Calculated properties

Task: estimate the EAM (force field) result for B2 CoFe (Pm$\bar{3}$m) ((001) biaxial strain, ε$_{∥}$ = -3%, ε$_{⊥}$ = 0).
Answer: energy relative to the unstrained cell 26.71 meV/atom and mean in-plane stress, positive in tension -13.35 GPa

Q: What does MACE-MPA-0 (machine-learned potential) give for In$_{2}$AlGaO$_{6}$ (R3) (shear strain of +0.75% between the [1$\bar{1}$00] and [0001] directions)?
A: The energy relative to the unstrained cell is 0.141 meV/atom and the shear stress is 0.545 GPa.

Task: estimate the PBE result for ordered Sc$_{0.6}$Ga$_{0.4}$N (I4/mmm) (-1.2% biaxial strain parallel to (001)).
Answer: energy relative to the unstrained cell 3.568 meV/atom and mean in-plane stress, positive in tension -4.516 GPa

Q: What does PBEsol+D3(BJ) give for wurtzite BeO (P63mc) (+0.8% uniaxial strain along [0001])?
A: The energy relative to the unstrained cell is 0.721 meV/atom and the uniaxial stress, positive in tension is 3.796 GPa.

Q: What does PBE+D3(BJ) give for TlInS$_{3}$ (R3m) (+1% biaxial strain parallel to (0001))?
A: The energy relative to the unstrained cell is 1.576 meV/atom and the mean in-plane stress, positive in tension is 1.163 GPa.

Task: estimate the PET-OMAD-S (machine-learned potential) result for stannite Cu2CdGeSe4 (I-42m) (-0.75% biaxial strain in the (110) plane).
Answer: energy relative to the unstrained cell 0.817 meV/atom and mean in-plane stress, positive in tension -0.785 GPa

Q: What does SevenNet-l3i5 (machine-learned potential) give for TaSbO$_{5}$ (Amm2) (-2.4% uniaxial deformation along [010])?
A: The energy relative to the unstrained cell is 5.851 meV/atom and the uniaxial stress, positive in tension is -5.476 GPa.

Task: estimate the r²SCAN result for stannite-type Cu$_{2}$ZnGeTe$_{4}$ (+1% biaxial strain parallel to (100)).
Answer: energy relative to the unstrained cell 1.157 meV/atom and mean in-plane stress, positive in tension 0.712 GPa

Q: What does PET-OMat-S+D3(BJ) (machine-learned potential) give for ordered GaTe$_{0.5}$Se$_{0.5}$ (P$\bar{6}$m2) ((0001) biaxial strain, ε$_{∥}$ = -3%, ε$_{⊥}$ = 0)?
A: The energy relative to the unstrained cell is 16.52 meV/atom and the mean in-plane stress, positive in tension is -3.466 GPa.

Task: estimate the CHGNet 0.3.0 (machine-learned potential) result for ordered Mg$_{0.5}$Zn$_{0.5}$O (R$\bar{3}$m) (+2% biaxial strain parallel to (0001)).
Answer: energy relative to the unstrained cell 6.723 meV/atom and mean in-plane stress, positive in tension 5.133 GPa

Q: What does PET-OMat-S (machine-learned potential) give for Ta$_{5}$Ge$_{3}$ (I4/mcm) (+1% axial strain along [110] at fixed cross-section)?
A: The energy relative to the unstrained cell is 1.798 meV/atom and the uniaxial stress, positive in tension is 3.380 GPa.

Task: estimate the PET-OMat-S (machine-learned potential) result for TiTaWCo9 (P3m1) (-1.2% uniaxial strain along [0001]).
Answer: energy relative to the unstrained cell 2.085 meV/atom and uniaxial stress, positive in tension -4.883 GPa

Q: What does MACE-MPA-0+D3(BJ) (machine-learned potential) give for CdZnSn2O6 (R3) (-2.25% biaxial strain in the (10-10) plane)?
A: The energy relative to the unstrained cell is 8.531 meV/atom and the mean in-plane stress, positive in tension is -5.040 GPa.

Task: estimate the PET-MAD-S 1.6 (machine-learned potential) result for TiTaVSi$_{6}$ (P2) (+3% axial strain along [010] at fixed cross-section).
Answer: energy relative to the unstrained cell 13.35 meV/atom and uniaxial stress, positive in tension 10.29 GPa

Task: estimate the LDA result for beta-TaNO (P2$_{1}$/c) (+1.6% biaxial strain parallel to (010)).
Answer: energy relative to the unstrained cell 8.364 meV/atom and mean in-plane stress, positive in tension 8.226 GPa

Task: estimate the PET-OMat-S (machine-learned potential) result for polar orthorhombic HfO$_{2}$ (Pca2$_{1}$) (+1% biaxial strain parallel to (001)).
Answer: energy relative to the unstrained cell 2.995 meV/atom and mean in-plane stress, positive in tension 4.144 GPa